An In atom (bonded to 5 O; 2.53 Å from the defect) at an O vacancy (charge 0; the missing O was bonded to 1 In, 1 Ga and 1 Zn; nearest metals Zn at 1.6 Å, Ga at 1.8 Å, In at 2.5 Å, Zn at 2.6 Å and In at 3.1 Å) in a-InGaZnO4 at a low density of 5.24 g/cm³ was studied in DFT (r2SCAN) (remark: such values missed their lab check, which had only other elements; a learned potential made the glass), where its ¹¹⁵In NQCC (C_Q) equals -354 MHz and its asymmetry parameter η of the electric field gradient tensor equals 0.51.
An In atom (with a share of the trapped electrons; neighbours O at 2.07, 2.18, 2.21 and 2.30 Å; nearest metal In at 2.97 Å; 4.66 Å from the defect) at interstitial H (charge -1; as a hydroxyl; nearest metals In at 2.4 Å, In at 2.5 Å, In at 2.6 Å, In at 2.8 Å and In at 3.1 Å) in amorphous In2O3 was studied in DFT (r2SCAN) (remark: such values missed their lab check, which had only other elements; a learned potential made the glass; the structure isn't a minimum in HSE06; metals trap two of the electrons, and in HSE06 such forms are almost never as stable as charge +1; includes a lasting rearrangement of the glass), where its ¹¹⁵In NQCC (C_Q) equals 360 MHz and its asymmetry parameter η of the electric field gradient tensor equals 0.56.
An In atom (bonded to 6 O; 2.93 Å from the defect) at interstitial H (charge -1; as a hydroxyl; nearest metals In at 2.7 Å, In at 2.7 Å, In at 2.7 Å, In at 2.8 Å and In at 2.9 Å) in amorphous InGaO_x (In/Ga = 3/1) was studied in LAK on r2SCAN geometries (remark: such values missed their lab check, which had only other elements; a learned potential made the glass; it may ionize in a larger cell; metals trap two of the electrons, and in HSE06 such forms are almost never as stable as charge +1), where its ¹¹⁵In NQCC (C_Q) equals -203 MHz.
An In atom (bonded to 5 O; 3.76 Å from the defect) at an O vacancy holding two H (charge 0; as two H on metals; the missing O was bonded to 1 In, 1 Ga and 2 Zn; nearest metals In at 1.9 Å, Ga at 2.0 Å, Zn at 2.1 Å, Zn at 2.2 Å and Zn at 3.6 Å) in amorphous multicomponent oxide with In, Ga and Zn cations in a mole ratio of 2:1:1 was studied in HSE06 on r2SCAN geometries (remark: such values missed their lab check, which had only other elements; a learned potential made the glass), where its ¹¹⁵In NQCC (C_Q) equals 239 MHz.
Within LAK on r2SCAN geometries, an In atom (bonded to 6 O at 2.05 to 2.47 Å) in amorphous multicomponent oxide with In, Ga and Zn cations in a mole ratio of 3:1:1 (defect-free, melt-quenched sample 1) (remark: such values missed their lab check, which had only other elements; a learned potential made the glass) is found to have a ¹¹⁵In NQCC (C_Q) of 287 MHz.
Within LAK on r2SCAN geometries, an In atom (bonded to 5 O at 2.04 to 2.26 Å) in amorphous InZnO_x (In/Zn = 1/1) (defect-free, melt-quenched sample 4) (remark: such values missed their lab check, which had only other elements; a learned potential made the glass) is found to have a ¹¹⁵In NQCC (C_Q) of 114 MHz.
Within LAK on r2SCAN geometries, an In atom (neighbours O at 2.04, 2.05, 2.10, 2.24 and 2.32 Å; nearest metal In at 3.06 Å; 2.05 Å from the defect) at an O vacancy (charge +2; the missing O was bonded to 2 In and 1 Ga; nearest metals In at 2.0 Å, In at 2.2 Å, Ga at 2.3 Å, In at 3.6 Å and Zn at 3.8 Å) in amorphous In-Ga-Zn oxide (In:Ga:Zn = 10:1:1) (remark: such values missed their lab check, which had only other elements; a learned potential made the glass; includes a lasting rearrangement of the glass) is found to have a ¹¹⁵In NQCC (C_Q) of -245 MHz and an asymmetry parameter η of the electric field gradient tensor of 0.63.
Within LAK on r2SCAN geometries, an In atom (with a share of the trapped electrons; neighbours O at 2.10, 2.18 and 2.40 Å; H at 2.11 Å; nearest metal In at 2.82 Å; 1.4 Å from the defect) at an O vacancy holding one H (charge -1; as H on metal; the missing O was bonded to 2 In and 1 Ga; nearest metals In at 1.4 Å, In at 1.9 Å, Ga at 2.2 Å, In at 3.4 Å and In at 3.4 Å) in amorphous InGaO_x (In/Ga = 2/1) (remark: such values missed their lab check, which had only other elements; a learned potential made the glass; metals trap two of the electrons, and in HSE06 such forms are almost never as stable as charge +1) is found to have a ¹¹⁵In NQCC (C_Q) of -363 MHz and an asymmetry parameter η of the electric field gradient tensor of 0.50.